DFT results

At the r2SCAN+rVV10 level, the reaction Si-N + H2 → Si-H + H-N of one molecule with one Si-N bond in amorphous-phase Si<sub>4</sub>O<sub>5</sub>N<sub>2</sub> (at one 1.8 Å bond picked for a low transition state, with the attacked Si bonded to 3 N and 1 O, and the leaving N to 3 Si at angles of 88° and 129° to the bond, with the molecule beside it, before it reacts) (remark: a learned potential made the glass) shows a QTAIM charge of the attacked Si center of 3.09 e, a partial charge (Bader) on the leaving N of -2.31 e, a QTAIM charge of the molecule's attacking H atom of -0.01 e and a Bader charge of the transferred hydrogen of 0.01 e. According to r2SCAN+rVV10, the reaction Si-Si + NH3 → Si-NH2 + H-Si of one molecule with one Si-Si bond in amorphous SiO_x network with stoichiometry x = 1.75 (represented by Si<sub>40</sub>O<sub>70</sub>) (final (product) state at a representative Si–Si bond (2.31 Å), attacked Si environment 3 O + 1 Si, leaving Si environment 3 O + 1 Si at 104°, 112° and 113° to the bond) (remark: the glass is a bond-switching model) has a QTAIM charge of the attacked Si center of 3.23 e, a partial charge (Bader) on the leaving Si of 3.13 e, a Bader charge of the nitrogen from the molecule of -1.65 e and a Bader charge of the transferred hydrogen of -0.66 e. According to r2SCAN+rVV10, the reaction Si-H + HBr → Si-Br + H2 of one molecule with one Si-H bond in hydrogenated amorphous SiC with 42 atomic percent hydrogen (simulated as Si<sub>40</sub>C<sub>44</sub>H<sub>60</sub>) (at one 1.49 Å bond picked for a low transition state, with the attacked Si bonded to 1 H and 3 C, and the leaving H to 1 Si, before the molecule comes) (remark: the glass is a bond-switching model) has a QTAIM charge of the attacked Si center of 2.72 e and a partial charge (Bader) on the leaving H of -0.67 e. According to r2SCAN+rVV10, the reaction Si-O + NH3 → Si-NH2 + H-O of one molecule with one Si-O bond in amorphous Zn2SiO4 (at one 1.61 Å bond picked as typical, with the attacked Si bonded to 4 O, and the leaving O to 1 Si and 2 Zn at angles of 108° and 143° to the bond, in the product) (remark: a learned potential made the glass; other bonds change too; the attacked bond doesn't fully break) has a QTAIM charge of the attacked Si center of 3.19 e, a partial charge (Bader) on the leaving O of -1.37 e, a Bader charge of the nitrogen from the molecule of -1.50 e and a Bader charge of the transferred hydrogen of 0.63 e.